DFT results

We ran r2SCAN with HSE06 band edges on H in an interstitial position (H$_{i}$) in orthorhombic KBi$_2$CuS$_4$ (No. 36) (under the most favorable growth conditions for the defect) (remark: further charges may be stable) and found that its formation energy with Fermi level in mid gap is 0.88 eV.
We ran r2SCAN with HSE06 band edges on Mg vacancy in Mg3ZnO4 (Pmmm) (site 1a at 0 0 0, in the growth that favours it most) (remark: further charges may be stable) and found that its formation energy with Fermi level in mid gap is 0.65 eV.
We ran r2SCAN with HSE06 band edges on a F substitutional on O (F$_{O}$) in monoclinic Sr$_6$Y$_2$Ga$_4$O$_{15}$ (No. 5) (4c site (0.07, 0.64, 0.69), most favorable growth conditions for this defect) and found that its formation energy with Fermi level in mid gap is -0.17 eV.
We ran r2SCAN with HSE06 band edges on a Cl substitutional on O (Cl$_{O}$) in monoclinic Y$_2$O$_2$(O$_2$) (No. 12) (4i site at (0.41, 0, 0.56), in equilibrium with the host's decomposition products) and found that its formation energy with Fermi level in mid gap is 3.41 eV.
We ran r2SCAN+rVV10 with HSE06 band edges on a native Se interstitial (Se$_{i}$) in trigonal MgZnSe$_2$ (No. 156) (under the most favorable growth conditions for the defect) and found that its formation energy with Fermi level in mid gap is 1.46 eV.
When H in an interstitial position (H$_{i}$) in tetragonal Ag$_2$CdSnS$_4$ (No. 121) (under the most favorable growth conditions for the defect) is calculated with r2SCAN+rVV10 with HSE06 band edges, the formation energy with Fermi level in mid gap is 1.03 eV.
When an O vacancy defect (Vac$_{O}$) in LiNbO3-type lithium tantalate (under the most favorable growth conditions for the defect) is calculated with r2SCAN with HSE06 band edges (remark: further charges may be stable), the formation energy with Fermi level in mid gap is -0.85 eV.
We ran r2SCAN with HSE06 band edges on a Se vacancy defect (Vac$_{Se}$) in tetragonal Ag$_2$BeGeSe$_4$ (No. 82) (under the most favorable growth conditions for the defect) and found that its formation energy with Fermi level in mid gap is 1.58 eV.